DFT results

compound	symmetry	functional	remark	result
monoclinic Nd3DyB4O12	Pm	r²SCAN	4f levels left out	calculated Eg (direct) 5.23 eV
TlC2O2	C2/m	r²SCAN	-	ΔEf -0.64 eV atom⁻¹
rhombohedral ordered Mg2.5Hg0.5In1.5Al0.5	R3m	GGA-PBE	-	ΔEf -0.07 eV atom⁻¹
cubic MnRb2Cl6	Fm-3m	r2SCAN+U+rVV10	-	largest atomic magnetic moment 3.16 Bohr magnetons; volume magnetization μ0M 0.00 T; lowest energy among non-FM spin configurations, referenced to FM -3 meV per magnetic atom
tetragonal BaTe3 (barium tritelluride)	P-42_1m	r2SCAN+rVV10	-	theoretical density 6.16 g/cm3; energy above the convex hull of competing phases -10 meV atom⁻¹; cohesive energy per atom 3.52 eV atom⁻¹
Li2AuVS4	P-42m	r²SCAN	-	ΔEf -0.96 eV atom⁻¹
InSCl	R-3m	r²SCAN	-	me* 0.57 m_e
hexagonal BeNaP	P6_3/mmc	r2SCAN+rVV10	-	pressure dependence of the mean index of refraction d⟨n⟩/dP 9.17 10⁻³ per GPa; highest photoelastic stress coefficient 15.74 per TPa; highest AO figure of merit for longitudinal acoustic waves 18.6 10⁻¹⁵ s³/kg; maximum n⁷p²/(ρv) for Brillouin scattering 628 10⁻⁹ m² s/kg